Calculated properties

clean Si(111)-2×2 with adatoms, band of the antisymmetric Si-H stretch of SiH2 bonded to Cl and Si (one mode per cell) at the reacting site after the step SiH2Cl2(g) → SiH2Cl* + Cl* (at an adatom and the nearest rest atom (bare Si and bare Si)), A_cell = 1.5 nm² | PBEsol (remark: the product may have lower forms) | harmonic wavenumber: 2147 cm-1
amorphous SiO2 with 4.1 OH/nm², band of the bend of CH bonded to two C and Hf (the 5th highest in wavenumber of 6 such; 2 modes per cell) at the reacting site after the step O-H* + O-Hf(C5H5)(NMe2)2* → (O)2Hf(C5H5)(NMe2)* + HNMe2 (earlier: HfCp(NMe2)3 binds at O-H and loses NMe2 as HNMe2), A_cell = 1.5 nm² | r2SCAN+rVV10 (remark: such values missed their lab check in r2SCAN+rVV10; one small patch, and a learned potential made the glass; the product may have lower forms) | harmonic wavenumber (intensity-weighted mean): 920 cm-1 | harmonic wavenumber with D in place of H: 737 cm-1
Ge(100)-(2×1) with 0.5 ML OH and 0.5 ML H (one of each on every dimer, OH all on one side of the row), band of the rock of CH3 bonded to C (mixed with the rock of CH3 bonded to N; the highest in wavenumber of 3 such; 4 modes per cell) at the reacting site after the step O-H* + Hf(NEtMe)4 → O-Hf(NEtMe)3* + HNEtMe, A_cell = 1.3 nm² | r2SCAN+rVV10 (remark: the product may have lower forms) | harmonic wavenumber (intensity-weighted mean): 1082 cm-1
sinoite (disilicon dinitride oxide), H_i–V_O, charge -1, C1 symmetry, local vibrational mode: the 2nd highest of 2, in a phonon gap | HSE06 at r2SCAN's lattice (remark: its lab check passed, but had no case like this) | harmonic wavenumber: 829 cm-1